Calculated properties

At the r²SCAN level, SnPb3SeS3 (space group Pm-3m) (remark: doubtful: it includes the strain energy of another functional's geometry) shows an excess enthalpy over a mechanical mixture of Pm-3m Pb4SeS3 and Pm-3m Sn4SeS3 of 10.95 meV per atom.